Task: estimate the DFT-LDA result for GeSb2Se2Te2(10-11) surface (space group R-3m) (7.1 Å thick).
Answer: mean density of states in a window of roughly ±0.2 eV centred on E_F 0.363 states/eV per atom

Q: What does r2SCAN meta-GGA give for Ti4AgCu (space group P4/mmm)?
A: The mean density of states in a window of roughly ±0.2 eV centred on E_F is 0.545 states/eV per atom.

Q: What does DFT (PBEsol) give for NiMn(10-10) surface (space group R-3m) (4.9 Å thick) (remark: doubtful)?
A: The mean density of states in a window of roughly ±0.2 eV centred on E_F is 1.873 states/eV per atom.

Task: estimate the r2SCAN meta-GGA result for IrPd2NiGe2(010) surface (space group P21/m) (3.8 Å thick).
Answer: mean density of states in a window of roughly ±0.2 eV centred on E_F 0.663 states/eV per atom